Calculations on Rb2Li2BaF7 in I4/mmm with r2SCAN meta-GGA yield a saturation magnetization of 0.066 T and a P(E_F) of -100 %.
Calculations on AgBi2F8 in C2/m with r2SCAN meta-GGA yield a ΔE_hull of 80 meV/atom, a cohesive energy (E_coh) of 3.50 eV per atom, a crystallographic density D_x of 7.35 g cm⁻³ and a SOC-corrected formation energy of -2.075 eV per atom.
Calculations on Ba4Pd in I4/mmm with r²SCAN+rVV10 yield a number of electrons outside the atoms per formula unit of 0.13.
Calculations on Ca3Rh2Pt2Ge4 in Immm with r2SCAN meta-GGA yield a mean atoms-in-molecules (AIM) basin volume for Ca of 13.5 Å³, a mean atoms-in-molecules (AIM) basin volume for Rh of 19.9 Å³, a mean atoms-in-molecules (AIM) basin volume for Pt of 29.0 Å³ and a mean atoms-in-molecules (AIM) basin volume for Ge of 19.6 Å³.